gaseous OsF3 (name: osmium trifluoride) was studied in ωB97M-V without VV10//ωB97X-D3(BJ), where its permanent electric dipole moment equals 1.13 D.

gaseous TiC9ClH21O3, the monomer of Ti2(OiPr)6Cl2 (from the crystal with space group P43212, 4 formula units per primitive cell) was studied in rev-vdW-DF2, where its dipole moment magnitude equals 4.50 D.

gaseous Ta(CH3)F4 was studied in ωB97X-D3(BJ), where its magnitude of the dipole moment equals 1.78 D.

Within ωB97X-D3(BJ), gaseous MoH(NHSi(NH2)3)Cp2 is found to have a magnitude of the dipole moment of 2.13 D.

gaseous W(NH2)3 (name: triamidotungsten) was studied in ωB97M-V without VV10//ωB97X-D3(BJ), where its permanent electric dipole moment equals 0.00 D.

an isolated neutral Cd–Ta atom pair (lowest state identified, negative values mean the tantalum end is negative) was studied in scalar-relativistic r2SCAN, where its dipole moment at R = 0.4 Å equals 0.37 D, its dipole moment at R = 0.45 Å equals 0.82 D, its dipole moment at R = 0.5 Å equals 2.10 D, its dipole moment at R = 0.6 Å equals -0.79 D, its dipole moment at R = 0.7 Å equals 4.19 D and its dipole moment at R = 0.8 Å equals 3.77 D.

gaseous Ni(CH3O)Cp was studied in ωB97X-D3(BJ), where its magnitude of the dipole moment equals 1.29 D.

gaseous InMe2F was studied in PBE0-D3(BJ), where its total dipole moment equals 3.74 D, its energy of the highest-lying occupied molecular orbital equals -7.77 eV, its theoretical frontier orbital energy gap equals 6.73 eV, its ZPVE equals 190.4 kJ/mol, its S⦵(298 K) equals 365 J/(mol K) and its strongest IR band position (harmonic) equals 546 cm^-1.

gaseous TeI4 (name: tellurium tetraiodide) was studied in ωB97M-V without VV10//ωB97X-D3(BJ), where its permanent electric dipole moment equals 1.07 D.

Within scalar-relativistic r2SCAN, an isolated neutral B–As atom pair (lowest state identified, negative values mean the arsenic end is negative) is found to have a dipole moment at R = 1.4 Å of -0.66 D, a dipole moment at R = 1.5 Å of -0.69 D and a dipole moment at R = 1.6 Å of 0.23 D.

gaseous InCl2(NH2) was studied in PBE0-D3(BJ), where its total dipole moment equals 2.83 D, its energy of the highest-lying occupied molecular orbital equals -8.13 eV, its theoretical frontier orbital energy gap equals 5.95 eV, its ZPVE equals 71.8 kJ/mol, its S⦵(298 K) equals 354 J/(mol K) and its strongest IR band position (harmonic) equals 446 cm^-1.

gaseous MoO(NH2)(OH)I2 was studied in ωB97X-D3(BJ), where its magnitude of the dipole moment equals 2.36 D.